We ran GGA-PBEsol on monoclinic WGeTi [C2/m, no. 12] and found that its formation energy per atom is -0.2 eV per atom.
When tetragonal ordered Sc0.5Ga0.25Al0.25N [P4/mmm, no. 123] is calculated with PET-OMAD-S (machine-learned potential), the formation energy per atom is -1.3 eV per atom.
When tetragonal Pb3ZrPtS7 [I4mm, no. 107] is calculated with MACE-MPA-0 (machine-learned potential), the formation energy per atom is -0.5 eV per atom.
When tetragonal VTi2GeSi5 [I4mm, no. 107] is calculated with PET-OMat-S (machine-learned potential), the formation energy per atom is -0.3 eV per atom.
When tetragonal TaSbSe5 [I4mm, no. 107] is calculated with GGA-PBE (remark: doubtful: it includes the strain energy of another functional's geometry), the formation energy per atom is 0.0 eV per atom.
When tetragonal BaHo2FeS5 [I4/mcm, no. 140] is calculated with GGA-PBE, the formation energy per atom is -1.9 eV per atom.
When CoCuAl4 [P4/mmm] is calculated with GGA-PBEsol, the formation energy per atom is -0.2 eV per atom.
We ran GGA-PBE on monoclinic Ta2PtNiSi4 [Pm, no. 6] (remark: doubtful: it includes the strain energy of another functional's geometry) and found that its formation energy per atom is -0.4 eV per atom.
We ran GGA-PBEsol on CaMg3 [Fm-3m] and found that its formation energy per atom is -0.1 eV per atom.
We ran PET-MAD-S 1.6 (machine-learned potential) on SrCdF4 [P4/nmm] and found that its formation energy per atom is -3.4 eV per atom.
We ran GGA-PBEsol on trigonal magnesium germanium nitride [P3m1, no. 156] (remark: doubtful) and found that its formation energy per atom is -0.5 eV per atom.
When monoclinic CoPt3GeSi3 [Pm, no. 6] is calculated with GGA-PBE, the formation energy per atom is -0.6 eV per atom.
We ran SevenNet-0 (machine-learned potential) on cubic ThDy [Pm-3m, no. 221] (remark: not the ground state) and found that its formation energy per atom is 0.1 eV per atom.
We ran GGA-PBE on hexagonal ZrReS4 [P-6m2, no. 187] (remark: doubtful: it includes the strain energy of another functional's geometry) and found that its formation energy per atom is -0.8 eV per atom.
When cubic Co2PtGe [Fm-3m, no. 225] is calculated with GGA-PBEsol, the formation energy per atom is 0.0 eV per atom.
We ran GGA-PBEsol on tetragonal Ba2SnTiO6 [P4/mmm, no. 123] and found that its formation energy per atom is -2.7 eV per atom.
When trigonal MgGe2SnO5 [P3m1, no. 156] is calculated with SevenNet-l3i5 (machine-learned potential) (remark: doubtful: it includes the strain energy of another functional's geometry), the formation energy per atom is -1.4 eV per atom.
We ran rev-vdW-DF2 on rhombohedral Ti3Nb2N5 [R-3m, no. 166] (remark: doubtful: it includes the strain energy of another functional's geometry) and found that its formation energy per atom is -1.7 eV per atom.
We ran PET-MAD-S 1.6 (machine-learned potential) on monoclinic ordered PtSi0.25Sn0.75 [Pm, no. 6] and found that its formation energy per atom is -0.5 eV per atom.
We ran MACE-MPA-0 (machine-learned potential) on cubic MnCrGa2 [Fm-3m, no. 225] and found that its formation energy per atom is 0.0 eV per atom.
When trigonal Ti2CrCN2 [P-3m1, no. 164] is calculated with PET-OMat-S (machine-learned potential), the formation energy per atom is -1.1 eV per atom.
We ran PET-MAD-S 1.6 (machine-learned potential) on Al4C2Ge [R3m] and found that its formation energy per atom is 0.1 eV per atom.
We ran GGA-PBE on cubic La2O3 [Ia-3] and found that its formation energy per atom is -3.4 eV per atom. Measurements on La2O3 (hexagonal, P-3m1) find a formation enthalpy of -428.7 kcal/mol, or -3.718 eV/atom (298.15 K).
We ran WC on trigonal HfMoN2 [P3m1, no. 156] (remark: doubtful: it includes the strain energy of another functional's geometry) and found that its formation energy per atom is -1.2 eV per atom.